{"compound": "L10 CdPt", "method": "r²SCAN", "remark": "not checked against measurements", "resistivity–mean free path product for transport along a, constant-λ approximation [×10⁻¹⁶ Ω m²]": 12.6, "product of bulk resistivity and electron mean free path for current along c, with constant mean free path [×10⁻¹⁶ Ω m²]": 9.33, "direction-averaged ρ₀λ product (constant mean free path approximation) [×10⁻¹⁶ Ω m²]": 11.3}
{"compound": "gas-phase reaction CH3CH(CH3)NCHCHNC(CH2)CH3 → CH3C(CH2)NCHCHNH + CH3CHCH2", "method": "optB88-vdW//PBE0-D3(BJ)", "remark": "not checked against measurements", "molar reaction enthalpy at 298 K [kJ/mol]": 91.8}
{"compound": "glassy SiO2", "system": "reaction Si-O + H2S → Si-SH + H-O of one molecule with one Si-O bond, at one 1.62 Å bond picked as typical, with the attacked Si bonded to 4 O, and the leaving O to 2 Si at an angle of 128° to the bond", "method": "r²SCAN+rVV10", "remark": "a learned potential made the glass", "zero-point contribution to the precursor-state energy (referenced to the gas-phase molecule and pristine glass) [eV]": 0.11, "transition-state ΔZPE with respect to the free molecule and the bare glass [eV]": 0.01, "zero-point energy correction to the reaction energy (relative to the free gas and the empty glass) [eV]": 0.16}
{"compound": "a-Si2N2O with 1.7 NH2, 3.4 OH and 3.4 NH surface sites per nm²", "system": "band of the antisymmetric N-H stretch of NH2 bonded to Si (2 modes per cell), 1.2 nm² cell", "method": "r²SCAN+rVV10", "remark": "one small patch, and a learned potential made the glass", "mean length of the bonds involved in the stretch [Å]": 1.011, "longitudinal Cartesian force constant between the bonded atoms [eV/Å²]": 42.2}
{"compound": "gas-phase dissociation acnac → CH3C(O)CHC(CH3)NCH2 + H", "system": "parent molecule: the neutral radical of the 4-methylamino-3-penten-2-onato ligand", "method": "r²SCAN-D4//ωB97X-D3(BJ)", "remark": "not checked against measurements", "bond dissociation energy D_0 [eV]": 2.09}
{"compound": "gas-phase reaction vtms → SiH(CH3)3 + C2H2", "system": "vtms: vinyltrimethylsilane, SiC5H12", "method": "RPBE//PBE0-D3(BJ)", "remark": "not checked against measurements", "molar reaction enthalpy at 298 K [kJ/mol]": 160.2}
{"compound": "the gas-phase dissociative electron attachment e⁻ + AlHF → AlF + H⁻", "method": "ωB97M-V//ωB97X-D3(BJ)", "remark": "not checked against measurements", "Eth (thermochemical, 0 K) [eV]": 0.46}
{"compound": "dissociation of HCOF⁻ into HCO and F⁻ in the gas phase", "method": "ωB97M-V//ωB97X-D3(BJ)", "remark": "not checked against measurements; the ion is at best metastable", "dissociation energy D_0 [eV]": 1.21}
{"compound": "P42/mnm phase of SnO2 containing 1.7×10²¹ molybdenum atoms per cm³ in place of 6.25% of its tin atoms", "system": "periodic array of neutral dopants, at the undoped r2SCAN lattice, no spin-orbit coupling", "method": "LAK on r²SCAN geometries", "remark": "not checked against measurements", "mean energy of the majority-spin Mo d level in the conduction band (above the valence band edge) [eV]": 2.96, "bottom of the majority-spin Mo d level in the conduction band (above the valence band edge) [eV]": 2.94, "top of the majority-spin Mo d level in the conduction band (above the valence band edge) [eV]": 2.99, "filling of the majority-spin Mo d level in the conduction band [%]": 0.0, "share on Mo of the majority-spin Mo d level in the conduction band [%]": 78}
{"compound": "clean W(100)", "system": "one impact of a neutral 25 eV He atom, incident along the normal, on a line that passes 1.36 Å from W at the top and 1.23 Å from W 1.5 Å below the top, slab at 0 K, depths below the host's highest atom, negative above it", "method": "r²SCAN molecular dynamics", "remark": "one trajectory, not a mean", "instantaneous projectile kinetic energy (t = 12.2 fs) [eV]": 16.68, "instantaneous projectile kinetic energy (t = 14.7 fs) [eV]": 12.21, "instantaneous projectile kinetic energy (t = 19.1 fs) [eV]": 8.16, "instantaneous projectile kinetic energy (t = 27.4 fs) [eV]": 15.76, "instantaneous projectile kinetic energy (t = 42.1 fs) [eV]": 13.37, "instantaneous projectile kinetic energy (t = 54.6 fs) [eV]": 13.22}
{"compound": "Ir(Me-amd)(CO) adsorbed on Al/Ir-terminated IrAl(110)", "system": "Me-amd: N,N'-dimethylacetamidinate", "method": "optB88-vdW//rev-vdW-DF2", "remark": "the same calculation in rev-vdW-DF2 missed its lab check", "formation energy relative to Ir(s), CH4(g), NH3(g), H2O(g) and H2(g) [eV]": 4.46}
{"compound": "an isolated pair of neutral Al and Fe atoms", "system": "lowest electronic state found", "method": "scalar-relativistic r²SCAN", "energy gap between the two lowest electronic configurations found at 1.2 Å [eV]": 0.02, "energy gap between the two lowest electronic configurations found at 1.3 Å [eV]": 0.09, "energy gap between the two lowest electronic configurations found at 1.4 Å [eV]": 0.52, "energy gap between the two lowest electronic configurations found at 1.6 Å [eV]": 0.02, "energy gap between the two lowest electronic configurations found at 1.8 Å [eV]": 0.12, "energy gap between the two lowest electronic configurations found at 2 Å [eV]": 0.37}
{"compound": "decomposition of the MoO adsorbate to Mo and O adatoms on silicon-terminated tetragonal MoSi2(112)", "method": "optB88-vdW//rev-vdW-DF2", "remark": "the same calculation in rev-vdW-DF2 missed its lab check; the saddle has no imaginary mode on a rigid slab; a much lower path may exist", "activation energy from the adsorbed reactant [eV]": 1.10}
{"compound": "amorphous InGaZnO4 with a low mass density of 5.53 g cm⁻³", "system": "Ga atom (neighbours O at 1.86, 1.91, 2.02 and 2.05 Å; H at 1.72 Å; nearest metal Zn at 2.63 Å; 1.72 Å from the defect) at an O vacancy holding one H (charge +1; as H on metal; the missing O was bonded to 1 Ga and 3 Zn; nearest metals Ga at 1.9 Å, Zn at 2.1 Å, Zn at 2.7 Å, Zn at 3.3 Å and Zn at 3.4 Å)", "method": "r²SCAN", "remark": "such values missed their lab check; a learned potential made the glass", "⁷¹Ga NMR quadrupolar coupling parameter C_Q [MHz]": -20.3, "EFG asymmetry parameter η": 0.37}
{"compound": "initially unpassivated platinum (111) surface with oxygen adsorbed to an areal density of 7.5 atoms/nm²", "system": "0.80 nm² cell", "method": "r²SCAN+rVV10", "remark": "a rebuilt layer, which a real surface needn't reach; from a provisional projection; r2SCAN+rVV10's magnetism here may be an artefact", "avg. ICOHP (Pt–Pt back bonds, intact), before modification, surface Pt binding 1 added O [eV]": -1.08, "mean ICOHP of the intact Pt–Pt back bonds after modification, for surface Pt bonded to 1 added O [eV]": -1.00}
{"compound": "biaxially strained H-covered Si(001)-(2×1), ε = −1.5%", "system": "reaction H* + H* → H2(g) (recombinative desorption) with one atom from each of two neighbouring top atoms that aren't dimerised (SiH-H and SiH-H), 2.29 nm² cell", "method": "HSE06-D3(BJ)//r²SCAN+rVV10", "remark": "not checked against measurements", "reaction energy with products at infinite separation [eV]": 0.19, "energy change of reaction up to the adsorbed products [eV]": 0.14, "energy cost of desorbing the gaseous product from the surface [eV]": 0.06}
{"compound": "SiPh(OMe)3 adsorbed on bare β-Mo2N(001)", "system": "coverage 0.69 per nm², intact", "method": "r²SCAN+rVV10", "remark": "the surface is metastable, as it has a lower form", "d_min(C_ads-Mo_surf) [Å]": 2.20, "d_min(O_ads-Mo_surf) [Å]": 2.26, "largest C-C bond length change upon adsorption [Å]": 0.097, "largest change in Si-O bond length on adsorption [Å]": 0.055, "largest change in Si-C bond length on adsorption [Å]": -0.027}
{"compound": "tetragonal polymorph of Hf0.5Zr0.5O2 (P42/nmc) with germanium replacing 6.25% of the host cations", "system": "clamped to the polar phase's (001) plane at -3% biaxial strain, in its own lowest orientation, one quasi-random Hf15Zr15Ge2O64 cell", "method": "GGA-PBEsol", "remark": "the same calculation in r2SCAN+rVV10 missed its lab check; the tetragonal cell is distorted, and is tetragonal only on average", "energy relative to the polar orthorhombic Pca2_1 film [meV per formula unit]": -31.1}
{"compound": "freestanding HfO2 membrane with (001) faces and 5 cation layers, derived from the polar oIII polymorph (Pca2_1)", "system": "polar axis c, bare, faces named by its polarization as cut", "method": "one-shot HSE06 on r²SCAN+rVV10 orbitals and geometries", "remark": "not checked against measurements; the film left that phase as it relaxed, and what it became depends on the search", "surface excess energy per unit area relative to the parent crystal, averaged over both sides [J m-2]": 1.507, "energy measured from that of the bulk P21/c monoclinic structure [meV per cation]": 564.6}
{"compound": "gas-phase reaction SeH(NEt2) → SeH + NEt2", "method": "a collision-limit estimate on ωB97M-V//PBE0-D3(BJ)", "remark": "not checked against measurements", "maximum possible log10 k∞ at 200 °C, k∞ in s⁻¹": -3.0, "maximum possible log10 k∞ at 300 °C, k∞ in s⁻¹": 0.7, "maximum possible log10 k∞ at 400 °C, k∞ in s⁻¹": 3.2}
{"compound": "hydroxylated wurtzite ZnO(0001), with 5.6 bridging OH per nm²", "system": "Si atom (in Cl3Si; bonded to 3 Cl, and to O of the surface) of reacted SiCl4 (split into Cl3Si (on O) and Cl (on Zn)), coverage 0.92 per nm²", "method": "r²SCAN ΔSCF on r²SCAN+rVV10 geometries", "remark": "its lab check passed, but had no case like this; the slab has an unscreened polarization field; the slab's own field lowers the top's lines by roughly 0.2 eV against the substrate's; other products may be lower", "binding energy Eb of the silicon 2p3/2 level with respect to the vacuum level of the surface without adsorbates (calibrated to one measured line) [eV]": 106.48}
{"compound": "the reactant complex of the gas-phase reaction CH3C(O)OH + cyclo[OSiH2OSiH2OSiH2] → CH3C(O)OSiH2OSiH2OSiH2OH", "system": "singlet; second reactant: a molecular model of a siloxane ring of three Si; surface modeled: silica", "method": "PW6B95-D3(BJ)//ωB97X-D3(BJ)", "remark": "not checked against measurements", "enthalpy at 298 K with respect to the infinitely separated reactants [kJ/mol]": -29.5}
{"compound": "amorphous In2O3", "system": "reaction In-O + H2O → In-OH + H-O of one molecule with one In-O bond, at one 2.23 Å bond picked as typical, with the attacked In bonded to 6 O, and the leaving O to 4 In at angles of 101°, 103° and 114° to the bond", "method": "PBE0-D3(BJ) on r²SCAN+rVV10 geometries", "remark": "the same calculation in r2SCAN+rVV10 missed its lab check on reaction energies; a learned potential made the glass; other bonds change too; the search is unsure in glasses with a metal; includes a lasting rearrangement of the glass", "energy of the product minus that of the free molecule plus the empty glass [eV]": 0.54}
{"compound": "gas-phase reaction Hf(CH2tBu)(NMe2)3 → Hf(NMe2)3 + CH2tBu", "method": "r²SCAN-D4//PBE0-D3(BJ)", "remark": "not checked against measurements", "bond dissociation enthalpy (BDE) at 298 K [kJ/mol]": 291.0}